Computed values

BaSr11Cu12Sc12Se36 (Imm2) by HSE => computed electronic band gap Eg with SOC included 1.45 eV
Ga16Te8Se31S (Cm) by HSEsol => computed electronic band gap Eg with SOC included 2.21 eV, ρ 5.33 g/cc, energy relative to competing phases 2 meV/atom
In24V7AsO56 (Fmm2) by HSE => computed electronic band gap Eg with SOC included 2.81 eV
Ca7BeTi8Te8O48 (P312) by HSEsol => computed electronic band gap Eg with SOC included 4.32 eV, ρ 4.67 g/cc